[PBEsol] rock-salt BaS in Fm-3m, cubic, under 1.5 GPa: birefringence (ne − no) = 0.000
[PBEsol] Ga2AlPSb2 in I-4m2: theoretical lowest direct bandgap = 0.518 eV